Simulation summary

AgRuO3 (R-3), (01-12) surface, ending in O over Ru; DFT (r2SCAN); site-projected magnetic moment of the outermost Ru atoms 0.14 Bohr magnetons
Ca3Al2O6 (I4/mmm), (103) surface, ending in 2 O over Al and Ca, from the bulk band edges; hybrid DFT (HSE06); valence band maximum below the vacuum level 5.2 eV
Sr₂BiScO₆ (P2₁/c), substitutional Eu on the Sr site, in the growth environment that most promotes this defect; r²SCAN with HSE06 band edges; E_form (E_F at midgap) -0.12 eV
Ge₀.₇₃₃Hg₀.₂₆₇Te (R3m), random mixed crystal; r²SCAN+rVV10; V/N 27 A^3/atom
β-gallium(III) oxide (C2/m), substitutional F on the O site paired with a Ga vacancy; hybrid DFT (HSE06) (remark: v_Ga can rearrange into a lower defect); pair binding energy (positive means attraction) for Fermi energy at the conduction band edge 2.12 eV; pair binding energy (positive means attraction) for neutral pair from neutral constituents 4.00 eV
chalcopyrite cadmium silicon arsenide, As vacancy, in the growth environment that most promotes this defect; r²SCAN with HSE06 band edges; charge-state +3 formation energy (E_F at the VB maximum) 2.04 eV; charge-state +2 formation energy (E_F at the VB maximum) 2.00 eV; charge-state +1 formation energy (E_F at the VB maximum) 1.94 eV; charge-state 0 formation energy (E_F at the VB maximum) 2.18 eV; charge-state -1 formation energy (E_F at the VB maximum) 2.66 eV; charge-state -2 formation energy (E_F at the VB maximum) 4.19 eV
ordered Hf₀.₅Zr₀.₅S₃(001) (Pm), top layer 2 S, then Zr, from the bulk band edges; hybrid DFT (HSE06); CBM depth below vacuum 4.5 eV
triclinic magnesium pyroborate, H interstitial defect; DD-RSH-CAM; (+1/−1) transition level above the valence band 6.19 eV; (+1/−1) transition level below the conduction band 3.52 eV
NaAuBr₄ (P2₁/c); r²SCAN+rVV10; energy cost of exfoliation per unit area (ΔE_exf) 14.5 meV/Å²; exfoliation energy 71 meV per atom; single-layer ionisation potential 7.23 eV
CdZn4S5 (P3m1), interstitial H; r²SCAN with HSE06 band edges; (+1/−1) transition level above the valence band 1.58 eV; (+1/−1) transition level below the conduction band 0.99 eV
Ag₂BeGeSe₄ (I4̄), Se vacancy; r²SCAN with HSE06 band edges; ZPL position for electron capture by a center of charge +1 1.30 eV; lattice reorganization energy λ (e⁻ capture, initial q = +1) 0.38 eV; average phonon energy ⟨ħω⟩ for electron trapping at a defect of charge +1 26 meV; Huang–Rhys factor S (lower bound, electron capture, q = +1) 14.3; classical ΔE_b for nonradiative electron capture at charge +1 0.56 eV; peak emission energy E_em for electron capture at charge +1 (if radiative) 0.92 eV
Li4Ca2MgSi2N6 (C2/m), Cr on Mg's site; hybrid DFT (HSE06) (remark: further charges may be stable); (+3/+1) transition level above the valence band 0.14 eV; (+3/+1) transition level below the conduction band 4.45 eV; (+1/0) donor level above the valence band 1.16 eV; (+1/0) donor level below the conduction band 3.43 eV; (0/−1) acceptor level above the valence band 4.58 eV; (0/−1) acceptor level below the conduction band 0.01 eV
Pd2In3 (P-3m1), (0001) surface, ending in In over Pd; DFT (r2SCAN); surface energy per unit area 1.1 J/m²
BaNi4O8 (R-3m), (01-12) surface, ending in 2 O over BaNi2, from the bulk band edges; DFT (r2SCAN); valence band maximum below the vacuum level 4.3 eV
A15 Cr₃Ir(111), top layer Ir, then 3 Cr; DFT (r2SCAN); work function Φ 4.2 eV
KCuZrSe₃ (Cmcm), substitutional N on the Se site, 8f site at (0, 0.38, 0.55), most favorable growth conditions for the defect; r²SCAN with HSE06 band edges; E_form (E_F at midgap) 0.97 eV
Na₃SiSe₄ (P2₁/c), H interstitial defect; r²SCAN+rVV10 with HSE06 band edges; (0/−1) acceptor level above the valence band 1.12 eV; (0/−1) acceptor level below the conduction band 1.61 eV
ZnTe (zinc telluride), (110) surface, top layer ZnTe, then ZnTe; r²SCAN+rVV10; tensile surface stress τ averaged over in-plane directions 0.3 N/m
MoRu3 (P-6m2), (10-11) surface, ending in Ru over Ru and Mo; DFT (r2SCAN); work function Φ 4.8 eV
ordered Mg₀.₅Zn₀.₅Se (Cm), substitutional Li on the Zn site, on the 2a site, fractional coordinates 0.75, 0, 0.25; r²SCAN+rVV10 with HSE06 band edges (remark: further charges may be stable); number of unpaired electrons in the 0 charge state 1; number of unpaired electrons in the -1 charge state 0.00
Mg₃Fe₂O₇(110) (Cmc2₁), top layer O, then Mg and O; r²SCAN+U; offset of the empty surface band minimum below the bulk CBM 0.37 eV; tensile surface stress τ averaged over in-plane directions 3.2 N/m
Si (silicon), Bᵢ diffusion, +1 charge state; CCSD(T) embedded in RPA+; ΔE_m for three-dimensional migration 0.78 eV
Cs₂Te₂ (Pbam), substitutional Br on the Te site, in the growth environment that most promotes this defect; r²SCAN+rVV10 with HSE06 band edges; charge-state +1 formation energy (E_F at the VB maximum) 0.46 eV; charge-state 0 formation energy (E_F at the VB maximum) 0.96 eV; charge-state -1 formation energy (E_F at the VB maximum) 1.76 eV
CaZn₂(011) (Imma), top layer Ca, then Zn; DFT (r2SCAN); tensile surface stress τ averaged over in-plane directions 0.6 N/m